Simulation summary

Calculations on Sn$_{2}$Ti$_{5}$ in R$\bar{3}$m with DFT-r2SCAN yield a total magnetic moment per atom of 0.0 Bohr magnetons per atom.
With r2SCANh, we obtain for orthorhombic ScLaO$_{3}$ a total magnetic moment per atom of 0.0 Bohr magnetons per atom.
With DFT-r2SCAN, we obtain for Pd$_{3}$Hf$_{2}$P$_{3}$ in Pnma a total magnetic moment per atom of 0.0 Bohr magnetons per atom.
With HSE06+D3, we obtain for AgHg2InTe4 in I-42m a total magnetic moment per atom of 0.0 Bohr magnetons per atom.
With DFT-r2SCAN, we obtain for Mn$_{3}$B$_{2}$O$_{6}$ in Pnnm a total magnetic moment per atom of 0.0 Bohr magnetons per atom.
Calculations on Sn$_{5}$Sc$_{2}$ in Pmmn with DFT-r2SCAN yield a total magnetic moment per atom of 0.0 Bohr magnetons per atom.
Calculations on CuAg$_{2}$SbS$_{4}$ in I$\bar{4}$ with DFT-r2SCAN yield a total magnetic moment per atom of 0.0 Bohr magnetons per atom.
With HSEsol, we obtain for SrCu2GeSe4 in Ama2 a total magnetic moment per atom of 0.0 Bohr magnetons per atom.
Calculations on FeVSi$_{2}$ in P2$_{1}$ with DFT-r2SCAN yield a total magnetic moment per atom of 0.5 Bohr magnetons per atom.
Calculations on SnTi$_{3}$ in Pm$\bar{3}$n with DFT-r2SCAN yield a total magnetic moment per atom of 0.9 Bohr magnetons per atom.
Calculations on CsCl-type PdCa in Pm$\bar{3}$m with DFT-r2SCAN yield a total magnetic moment per atom of 0.0 Bohr magnetons per atom.
With DFT-r2SCAN, we obtain for NbAs$_{2}$ in C2/m a total magnetic moment per atom of 0.0 Bohr magnetons per atom.
Calculations on tsumoite (BiTe) with optB86b-vdW yield a total magnetic moment per atom of 0.0 Bohr magnetons per atom.
With r2SCAN+rVV10, we obtain for Na$_{2}$GeP$_{2}$ in Ibam a total magnetic moment per atom of 0.0 Bohr magnetons per atom.
With HSE06+D3, we obtain for ordered In$_{0.5}$Ga$_{0.5}$N in I$\bar{4}$2d a total magnetic moment per atom of 0.0 Bohr magnetons per atom.
With DFT-r2SCAN, we obtain for Cu$_{5}$La$_{2}$Ge$_{3}$ in Ibam a total magnetic moment per atom of 0.0 Bohr magnetons per atom.